Zn substituting for Si in MgLaRhSi2 (space group I-4m2) (1 in 10) was studied in r2SCAN+SOC (remark: doubtful: it includes the strain energy of another functional's geometry), where its ΔE_sub equals 1.2 eV. Mn on the Fe site (next to 3 Co, 7 Fe and 4 Ga) in Fe-Co-Ga compound Fe4CoGa2 (space group R-3m) (1-in-16 replacement) was studied in DFT-HSE06 (remark: doubtful: it includes the strain energy of another functional's geometry), where its ΔE_sub equals -0.1 eV. Sb on the Si site in YAu2Si2 (yttrium gold silicide) (space group I4/mmm) (1-in-10 replacement) was studied in rMS-RPBEl (remark: doubtful: it includes the strain energy of another functional's geometry), where its ΔE_sub equals 0.9 eV. Within DFT-HSE06, As substituting for Au in Nb3Au2 (space group I4/mmm) (1 in 10) is found to have a ΔE_sub of -0.1 eV. Substitutional Sc in Au (1-in-27 replacement) was studied in DFT-PBEsol, where its ΔE_sub equals -2.4 eV. Au on the Rh site in Y-Rh-Bi compound YRhBi2 (space group C2/m) (1-in-8 replacement) was studied in DFT-PBEsol, where its ΔE_sub equals 0.4 eV. Within rVV10, Sb on the Sn site (site 1 of 3) in Sn3PtS4Se4 (space group P3m1) (1-in-9 replacement) is found to have a ΔE_sub of 0.7 eV. Within MACE-MPA-0 (machine-learned potential), Hf on the Nb site in defect pyrochlore KNbO3 (1-in-8 replacement) is found to have a ΔE_sub of -2.0 eV. Ti substituting for Hf (8-fold site) in Hf5Ir3 (space group P63/mcm) (1 in 20) was studied in MACE-MPA-0 (machine-learned potential), where its ΔE_sub equals -0.2 eV. Within DFT-PBEsol, S substituting for Ge in pyrite-type GeN2 (space group Pa-3) (1 in 8) is found to have a ΔE_sub of 4.0 eV. Mg on the Zn site in wurtzite ZnTe (space group P63mc) (1-in-18 replacement) was studied in DFT-HSE06, where its ΔE_sub equals -0.8 eV. Within DFT-r2SCAN, Hf on the Cu site in Au-Cu compound Au3Cu (space group Pm-3m) (1-in-8 replacement) is found to have a ΔE_sub of -1.3 eV. Ta on the Y site in AlB2-type YB2 (1-in-8 replacement) was studied in mBEEF, where its ΔE_sub equals -0.4 eV. Within r2SCAN+SOC, Te on the Se site (next to 4 Zn) in CdZn7S6Se2 (space group P1) (1-in-4 replacement) (remark: doubtful: it includes the strain energy of another functional's geometry) is found to have a ΔE_sub of 0.9 eV. Within WC, In on the vanadium site in dreyerite (BiVO4) (1-in-6 replacement) (remark: doubtful: it includes the strain energy of another functional's geometry) is found to have a ΔE_sub of 8.3 eV. Within MS-PBEl, Ge on the Ti site in cubic Laves phase TiCo2 (1-in-8 replacement) is found to have a ΔE_sub of -1.1 eV.